DFT results

formula, space group, case, method, result
La3Mg3Ni2Au, P-62m, (10-10) surface, RPBE, H adsorption energy (RPBE) -0.55 eV; N adsorption energy (RPBE) -1.70 eV; RPBE adsorption energy difference E_ads(H) − E_ads(N) 1.15 eV
TiNbPd8, Amm2, (001) surface, RPBE, H adsorption energy (RPBE) -0.28 eV; E_ads of OH (RPBE) 0.70 eV; RPBE adsorption energy of H relative to that of OH -0.98 eV